derived from r2SCAN and from the RPA on formation and cohesion (on r2SCAN's orbitals) predicts that tetragonal Ni5AlP [P4/mmm] has a −ΔHf/V from the RPA of 6.43 kJ/cm³.
derived from r2SCAN and from the RPA on formation and cohesion (on r2SCAN's orbitals) gives cubic Rh7IrAl8 [Pm-3m] a −ΔHf/V from the RPA of 13.28 kJ/cm³.
derived from r2SCAN and from the RPA on formation and cohesion (on r2SCAN's orbitals) gives tetragonal Rh3PtAl4 [P4/mmm] a −ΔHf/V from the RPA of 12.61 kJ/cm³.